Ga2Sc3N5 (C2/m) by r2SCAN => CBM effective mass 0.42 m_e
Mg5S3SeTe (Imm2) by r2SCAN => CBM effective mass 0.29 m_e
SbPO4 (Cmcm) by HSE06 => CBM effective mass 0.95 m_e
BeAg2SiTe4 (I-42m) by v2-sregTM => CBM effective mass 0.29 m_e
BaGe2O5 (P-1) by r2SCAN => CBM effective mass 0.34 m_e
Ba4SeSH4 (Cmmm) by PBEsol => CBM effective mass 0.47 m_e
IrBiS (Pca2_1) by r2SCAN => CBM effective mass 0.94 m_e
KCu3S2 (P-3m1) by PBEsol => CBM effective mass 0.38 m_e
GaAl4N5 (I4/m) by HLE17 => CBM effective mass 0.47 m_e
CsCaSb (P4/nmm) by r2SCAN => CBM effective mass 0.49 m_e
Ca3SrO4 (Cmmm) by r2SCAN (remark: doubtful) => CBM effective mass 0.56 m_e
ScIn2AlN4 (R-3m) by r2SCAN => CBM effective mass 0.56 m_e
SnSi2Ge3N8 (Pm) by mBEEF => CBM effective mass 0.32 m_e
Sn6Si3Ge (R3m) by HISS => CBM effective mass 0.10 m_e
K3LiO2 (Pn-3m) by r2SCAN => CBM effective mass 0.45 m_e
Ti2N2O (I4/mmm) by rSCAN (remark: doubtful) => CBM effective mass 0.31 m_e